We ran PET-OMAD-S (machine-learned potential) on Ba4Mg3Li (space group P4/mmm) (remark: without LO-TO splitting) and found that its highest-frequency Γ mode without LO–TO splitting is 205 cm-1.

When W2RhNi8 (space group C2/m) is calculated with GGA-PBEsol (remark: without LO-TO splitting), the highest-frequency Γ mode without LO–TO splitting is 281 cm-1.

We ran GGA-PBEsol on W4Ni3 (space group P6/mmm) (remark: without LO-TO splitting) and found that its highest-frequency Γ mode without LO–TO splitting is 378 cm-1.

We ran GGA-PBEsol on Sc4ZrLi5 (space group P4/mmm) (remark: without LO-TO splitting) and found that its highest-frequency Γ mode without LO–TO splitting is 383 cm-1.

We ran HSE on Ta5Cr3 (space group P4/mmm) (remark: without LO-TO splitting) and found that its highest-frequency Γ mode without LO–TO splitting is 297 cm-1.

When Cs3TlF4 (space group R3m) is calculated with SevenNet-l3i5 (machine-learned potential) (remark: without LO-TO splitting), the highest-frequency Γ mode without LO–TO splitting is 203 cm-1.

When ordered Cd0.5Hg0.5Te0.75S0.25 (space group P1) is calculated with PET-OMAD-S (machine-learned potential) (remark: without LO-TO splitting), the highest-frequency Γ mode without LO–TO splitting is 252 cm-1.

We ran PET-OMat-S (machine-learned potential) on a 2D form of PuBr3 (remark: without LO-TO splitting) and found that its highest-frequency Γ mode without LO–TO splitting is 160 cm-1.

When TiMoFe2As4 (space group Pm) is calculated with PET-OMat-S (machine-learned potential) (remark: without LO-TO splitting), the highest-frequency Γ mode without LO–TO splitting is 310 cm-1.

When TaFeNi2 (space group P4/mmm) is calculated with HSE (remark: doubtful: the cell isn't fully relaxed; without LO-TO splitting), the highest-frequency Γ mode without LO–TO splitting is 276 cm-1.

We ran PET-OMat-S (machine-learned potential) on La4Ag2MgGa (space group R-3m) (remark: without LO-TO splitting) and found that its highest-frequency Γ mode without LO–TO splitting is 188 cm-1.

We ran r²SCAN+D3(BJ) on C18H12N2Se2 (space group P-1) (remark: doubtful: it relaxed to a cell whose proportions differ from the given one's by over 8%; without LO-TO splitting) and found that its highest-frequency Γ mode without LO–TO splitting is 3318 cm-1.

We ran PET-OMat-S (machine-learned potential) on ordered Hf0.5Zr0.5CoZn (space group Amm2) (remark: without LO-TO splitting) and found that its highest-frequency Γ mode without LO–TO splitting is 248 cm-1.

When Eu2H3F (space group P-3m1) is calculated with r²SCAN (remark: without LO-TO splitting), the highest-frequency Γ mode without LO–TO splitting is 1177 cm-1.

We ran PET-OMat-S (machine-learned potential) on Pt3AgCu4 (space group P2/m) (remark: without LO-TO splitting) and found that its highest-frequency Γ mode without LO–TO splitting is 243 cm-1.

We ran SevenNet-l3i5 (machine-learned potential) on TaVSi3C5 (space group Cm) (remark: without LO-TO splitting) and found that its highest-frequency Γ mode without LO–TO splitting is 758 cm-1.

We ran PET-OMAD-S+D3(BJ) (machine-learned potential) on C6Al2Cl10N2S4 (space group P-1) (remark: without LO-TO splitting) and found that its highest-frequency Γ mode without LO–TO splitting is 1507 cm-1.

When C6H10N2O4 (space group Ibam) (P = 1.5 GPa) is calculated with HSE06+D3(BJ) (remark: without LO-TO splitting), the highest-frequency Γ mode without LO–TO splitting is 3286 cm-1.

We ran MACE-MPA-0 (machine-learned potential) on LuCuNiGe2 (space group I-4m2) (remark: without LO-TO splitting) and found that its highest-frequency Γ mode without LO–TO splitting is 238 cm-1.

We ran PET-OMAD-S (machine-learned potential) on CuIn3Sb2Se2 (space group P-4m2) (remark: without LO-TO splitting) and found that its highest-frequency Γ mode without LO–TO splitting is 193 cm-1.

When Y2Ag2Al3 (space group C2/m) is calculated with PET-OMat-S (machine-learned potential) (remark: without LO-TO splitting), the highest-frequency Γ mode without LO–TO splitting is 340 cm-1.

We ran r²SCAN on NaNbO3 (space group Pm-3m) (remark: without LO-TO splitting) and found that its highest-frequency Γ mode without LO–TO splitting is 538 cm-1.

We ran GGA-PBEsol on Nb2VSiGe5 (space group C2) (remark: without LO-TO splitting) and found that its highest-frequency Γ mode without LO–TO splitting is 369 cm-1.

We ran PET-OMat-S (machine-learned potential) on MnNi2Al4 (space group R-3m) (remark: without LO-TO splitting) and found that its highest-frequency Γ mode without LO–TO splitting is 359 cm-1.